Computed values

crystal, system, functional, product-state length of the newly formed Sn–Ge bond [Å], product-state length of the newly formed Cl–Ge bond [Å]
"unpassivated, adsorbate-free p(2x2) Ge(100) with asymmetric surface dimers", "reaction SnCl4 → SnCl3* + Cl*, 1.28 nm² periodic slab model", r2SCAN+rVV10, 2.66, 2.21